{"formula": "SnGa₄Ba", "sg": "P3m1, trigonal", "xc": "r2SCAN", "DOS near EF (about ±0.2 eV) [states/eV per atom]": 0.367}
{"formula": "PtCoW₂P₂ (100)", "sg": "Pmn2₁, orthorhombic", "case": "4.0 Å slab", "xc": "PBEsol", "DOS near EF (about ±0.2 eV) [states/eV per atom]": 1.019}
{"formula": "B2 AlNi (110)", "sg": "Pm3̄m, cubic", "case": "6.1 Å slab", "xc": "PBE", "DOS near EF (about ±0.2 eV) [states/eV per atom]": 0.533}
{"formula": "TiSi", "sg": "Cmmm", "case": "(100) surface, 3.6 Å film", "xc": "r2SCAN", "DOS near EF (about ±0.2 eV) [states/eV per atom]": 0.942}
{"formula": "ReMoS₂Se₂", "sg": "Cm, monoclinic", "case": "2D sheet, 2 layers thick", "xc": "rev-vdW-DF2", "DOS near EF (about ±0.2 eV) [states/eV per atom]": 0.439}
{"formula": "Pt2Mo-type VNi2", "sg": "Immm", "case": "(001) surface, 15.0 Å film", "xc": "PBEsol", "DOS near EF (about ±0.2 eV) [states/eV per atom]": 1.087}
{"formula": "Pb₂CGe", "sg": "R3m, rhombohedral", "xc": "PBEsol", "DOS near EF (about ±0.2 eV) [states/eV per atom]": 0.271, "mean Fermi velocity ⟨vF⟩ [10⁵ m/s]": 5.528}
{"formula": "NiAl3", "sg": "P21/m", "case": "(010) surface, 7.2 Å film", "xc": "r2SCAN", "remark": "doubtful", "DOS near EF (about ±0.2 eV) [states/eV per atom]": 0.490}
{"formula": "TiN (001)", "case": "12.6 Å slab", "xc": "LDA", "DOS near EF (about ±0.2 eV) [states/eV per atom]": 0.342}
{"formula": "Ru (101̄0)", "case": "7.1 Å slab", "xc": "PBEsol", "DOS near EF (about ±0.2 eV) [states/eV per atom]": 1.473}
{"formula": "CrP", "case": "(100) film, about 8 Å thick, with Sb for the outermost P", "xc": "PBEsol", "remark": "doubtful", "DOS near EF (about ±0.2 eV) [states/eV per atom]": 0.955, "spin polarisation in the vicinity of the Fermi level [%]": 4.12, "highest spin moment of any atom [μB]": 1.154}
{"formula": "ordered Zr₀.₅Ti₀.₅Si (010)", "sg": "Pmc2₁, orthorhombic", "case": "10.3 Å slab", "xc": "PBE", "DOS near EF (about ±0.2 eV) [states/eV per atom]": 0.693}